First-principles data

SevenNet-0 (machine-learned potential) gives Cs3KPb2O6 [Pm] a maximum zone-centre vibrational frequency of the computational cell of 538.6 1/cm. MACE-MPA-0+D3(BJ) (machine-learned potential) gives ZrHfPbBaO<sub>6</sub> [Pmmm] a maximum zone-centre vibrational frequency of the computational cell of 767.1 1/cm. DFT (PBE) predicts that clausthalite (lead(II) selenide) has a maximum zone-centre vibrational frequency of the computational cell of 79.61 1/cm. DFT-LDA gives NaCl-type tin(II) sulfide a maximum zone-centre vibrational frequency of the computational cell of 115.5 1/cm. DFT (PBEsol) predicts that ZnCdTeSe [Pmm2] has a maximum zone-centre vibrational frequency of the computational cell of 208.8 1/cm and an E<sub>mix</sub> (ref. Cd<sub>2</sub>TeSe and Zn<sub>2</sub>TeSe, both P-4m2) of 7.454 meV atom⁻¹. r2SCAN+D3(BJ) predicts that cubic perovskite potassium trifluorozincate has a maximum zone-centre vibrational frequency of the computational cell of 543.6 1/cm. MACE-MPA-0 (machine-learned potential) predicts that ScAlN2 [P4/mmm] has a maximum zone-centre vibrational frequency of the computational cell of 553.1 1/cm and an E<sub>mix</sub> (ref. ScN and AlN, both Fm-3m) of 198.2 meV atom⁻¹. SevenNet-l3i5 (machine-learned potential) gives Ni<sub>5</sub>CoPt<sub>8</sub>Fe<sub>2</sub> [I-42m] a maximum zone-centre vibrational frequency of the computational cell of 251.1 1/cm and an E<sub>mix</sub> (ref. FePt<sub>4</sub>Ni<sub>3</sub> and FePt<sub>4</sub>Co<sub>3</sub>, both P-4m2) of -11.99 meV atom⁻¹. r2SCAN+rVV10 predicts that Sn<sub>2</sub>Au<sub>2</sub>ScLu [P-4m2] has a maximum zone-centre vibrational frequency of the computational cell of 228.6 1/cm and an E<sub>mix</sub> (ref. ScAuSn and LuAuSn, both F-43m) of 3.323 meV atom⁻¹. PET-OMat-S (machine-learned potential) predicts that Cs4Li2InGaCl12 [I4/mmm] has a maximum zone-centre vibrational frequency of the computational cell of 365.4 1/cm. r2SCAN meta-GGA gives a sheet of AlF3 a maximum zone-centre vibrational frequency of the computational cell of 758.6 1/cm. DFT (PBEsol) gives cubic perovskite cesium magnesium fluoride a maximum zone-centre vibrational frequency of the computational cell of 389.9 1/cm. GFN1-xTB (tight binding) predicts that B3 aluminium phosphide has a maximum zone-centre vibrational frequency of the computational cell of 369.6 1/cm. PET-OMat-S (machine-learned potential) predicts that AlB<sub>3</sub>N<sub>2</sub>AsP [Cm] has a maximum zone-centre vibrational frequency of the computational cell of 1203 1/cm. r2SCAN meta-GGA gives a sheet of PbGeS<sub>2</sub> a maximum zone-centre vibrational frequency of the computational cell of 363.5 1/cm. PET-MAD-S 1.6 (machine-learned potential) gives Si5C3Sn2 [Imm2] a maximum zone-centre vibrational frequency of the computational cell of 841.0 1/cm. DFT (PBEsol) gives Ga<sub>2</sub>AlBNP<sub>3</sub> [Pm] a maximum zone-centre vibrational frequency of the computational cell of 728.3 1/cm and an E<sub>mix</sub> (ref. Ga<sub>3</sub>BNP<sub>3</sub> and Al<sub>3</sub>BNP<sub>3</sub>, both Amm2) of 12.45 meV atom⁻¹. r2SCAN meta-GGA predicts that zinc-blende indium(III) phosphide [F-43m] has a maximum zone-centre vibrational frequency of the computational cell of 323.8 1/cm. PET-MAD-S 1.6+D3(BJ) (machine-learned potential) predicts that In<sub>2</sub>TeS [Cm] has a maximum zone-centre vibrational frequency of the computational cell of 265.1 1/cm. GFN1-xTB (tight binding) predicts that SiGe [Cmc2<sub>1</sub>] has a maximum zone-centre vibrational frequency of the computational cell of 332.9 1/cm and an enthalpy of mixing ΔH<sub>mix</sub> with respect to pure P63/mmc germanium and P63/mmc silicon of -50.12 meV atom⁻¹. PET-OMat-S (machine-learned potential) gives W<sub>3</sub>Ag<sub>3</sub>Ta<sub>2</sub> [R-3m] a maximum zone-centre vibrational frequency of the computational cell of 193.5 1/cm. DFT (PBE) gives HfTiO4 [P2/c] a maximum zone-centre vibrational frequency of the computational cell of 790.5 1/cm. DFT (PBEsol) gives KBiO3 [R-3c] a maximum zone-centre vibrational frequency of the computational cell of 619.3 1/cm. DFT (PBE) gives PbSnSi<sub>2</sub>Ge<sub>4</sub> [Pm] a maximum zone-centre vibrational frequency of the computational cell of 358.7 1/cm and an E<sub>mix</sub> (ref. SnSi<sub>3</sub>Ge<sub>4</sub> and SnPb<sub>3</sub>Ge<sub>4</sub>, both Amm2) of 50.84 meV atom⁻¹.